Simulation summary

NbMoV₂O₈ in Pmmm, -0.8% biaxial strain in the (001) plane by SevenNet-l3i5 (machine-learned potential) → energy relative to the unstrained cell 1.692 meV/atom, mean in-plane stress, positive in tension -3.221 GPa